Simulation summary

Q: What does DFT-LDA give for polar orthorhombic (Pca21) HfO2 with Y on 6.25% of the cation sites and Ta on 6.25% of the cation sites (stress-free, one quasi-random Hf28Y2Ta2O64 cell, uniform polarization reversal through the tetragonal structure) (remark: not checked against measurements)?
A: The activation barrier for ferroelectric switching is 64.3 meV per formula unit, the energy of the switched state relative to the initial state, with the dopant sites unchanged is -3.4 meV per formula unit and the Ps along c (ΔP/2) is 56.3 μC/cm².

Q: What does DFT-LDA give for wurtzite-type GaN with zinc substituted on 16.7% and tantalum on 8.33% of the cation sites (0 GPa, one Ga₃₆Zn₈Ta₄N₄₈ quasirandom supercell, lowest of the unconstrained ferroelectric switching paths found, 48 formula units) (remark: not checked against measurements)?
A: The activation barrier for ferroelectric switching is 111.6 meV per formula unit.

Q: What does HSE06 on r²SCAN+rVV10 geometries give for the polar Pca2₁ phase of HfO₂ with 6.25 cat.% Al and compensating vacancies on 1.56% of O sites (Hf₃₀Al₂O₆₃ SQS (one configuration), (111) film strained biaxially by +1%, collective polarization reversal with role reversal of polar and spacer layers) (remark: not checked against measurements; may be too low, as this method's own top may lie elsewhere)?
A: The activation barrier for ferroelectric switching is 33.2 meV per formula unit.

Task: estimate the DFT-LDA result for w-AlN:In with In at 16.7% of cation sites ((0001) film with εxx = εyy = +1% in the film plane, one Al₄₀In₈N₄₈ SQS supercell, all dipoles reversed together via the layered hexagonal structure) (remark: not checked against measurements).
Answer: activation barrier for ferroelectric switching 414.7 meV per formula unit, energy of the switched state relative to the initial state, with the dopant sites unchanged 0.2 meV per formula unit and Ps along c (ΔP/2) 127.3 μC/cm²